Within PBE+D3(BJ), WSSe [P-3m1] (+1.5% uniaxial strain along [11-20]) is found to have a lattice parameter a of 3.221 angstrom, a cell parameter along the c axis of 12.44 angstrom, a volumetric mass density of 8.681 g cm⁻³, a nearest-neighbor distance averaged over all atoms of 2.449 angstrom, a distance from sulfur to the closest atom in its first coordination shell of 2.409 angstrom and a maximum first-shell bond length around sulfur of 2.421 angstrom. Sr2ZrTiO6 [I4/m] was studied in DFT (PBE), where its energy relative to the Pmm2 phase equals -21.70 meV atom⁻¹. Within SevenNet-l3i5+D3(BJ) (machine-learned potential), InGaSe2 [R3m] is found to have a c44 of 7.06 GPa. Within DFT (PBE), face-centered cubic Mg is found to have a bulk modulus K of 35 GPa. When Mg (P63/mmc) is measured, the bulk modulus is 35.4 GPa (300 K).